Simulation summary

When the orthorhombic ScMoB$_2$(010) surface in Amm2, No. 38 (thickness t = 6.5 Å) is calculated with hybrid DFT (HSE06) (remark: doubtful: it includes the strain energy of another functional's geometry), the specific surface energy is 3.40 J m⁻².
When the orthorhombic V$_5$Ge(010) surface in Cmmm, No. 65 (thickness t = 12.2 Å) is calculated with optB88-vdW (remark: doubtful: it includes the strain energy of another functional's geometry), the specific surface energy is 3.10 J m⁻².
When the tetragonal Ta$_5$Nb$_4$Pd(110) surface in P4/mmm, No. 123 (thickness t = 9.3 Å) is calculated with DFT (r2SCAN), the specific surface energy is 2.35 J m⁻².
When the tetragonal Ti$_3$Cu$_2$Ga(110) surface in P4/mmm, No. 123 (thickness t = 5.9 Å) is calculated with DFT-LDA (remark: doubtful: it includes the strain energy of another functional's geometry), the specific surface energy is 2.03 J m⁻².
We ran PET-OMat-S (machine-learned potential) on the (0001) surface of Co3Al4 in R-3m (19.2 Å film) and found that its specific surface energy is 1.55 J m⁻².
We ran PBEsol+SOC on the (001) surface of PuB12 in Fm-3m (7.4 Å film) and found that its specific surface energy is 4.13 J m⁻².
When the (101) surface of La2Sb in P4/nmm (12.3 Å film) is calculated with DFT-LDA (remark: doubtful: it includes the strain energy of another functional's geometry), the specific surface energy is 1.06 J m⁻².
We ran DFT (r2SCAN) on the cubic YRhPdZn(110) surface in F$\bar{4}$3m, No. 216 (thickness t = 4.5 Å) and found that its specific surface energy is 1.05 J m⁻².
We ran BEEF-vdW on the (11-20) surface of Zr2Se in P63/mmc (6.9 Å film) (remark: doubtful: it includes the strain energy of another functional's geometry) and found that its specific surface energy is 1.51 J m⁻².
When the monoclinic Ca$_2$Ti$_2$SnO$_8$(100) surface in C2/m, No. 12 (thickness t = 10.4 Å) is calculated with hybrid DFT (HSE06), the specific surface energy is 1.01 J m⁻².
We ran DFT (r2SCAN) on the (100) surface of NbWMo2 in Immm (6.3 Å film) and found that its specific surface energy is 3.61 J m⁻².
When the hexagonal SrAuAs(11$\bar{2}$0) surface in P6$_3$/mmc, No. 194 (thickness t = 11.1 Å) is calculated with TM (remark: doubtful: it includes the strain energy of another functional's geometry), the specific surface energy is 0.93 J m⁻².
When the hexagonal Zr$_4$GaPN$_2$(11$\bar{2}$0) surface in P$\bar{6}$m2, No. 187 (thickness t = 6.6 Å) is calculated with DFT (r2SCAN), the specific surface energy is 1.83 J m⁻².
When the monoclinic LiFeAl$_2$O$_6$(010) surface in C2/m, No. 12 (thickness t = 4.2 Å) is calculated with HISS (remark: not the ground state; doubtful: it includes the strain energy of another functional's geometry), the specific surface energy is 1.67 J m⁻².
When the cubic zirconium disulfide(001) surface in Fd$\bar{3}$m, No. 227 (thickness t = 5.1 Å) is calculated with MACE-MPA-0+D3(BJ) (machine-learned potential), the specific surface energy is 0.66 J m⁻².
We ran DFT (r2SCAN) on the orthorhombic Ca$_3$PbH$_2$(110) surface in Cmcm, No. 63 (thickness t = 13.9 Å) and found that its specific surface energy is 0.88 J m⁻².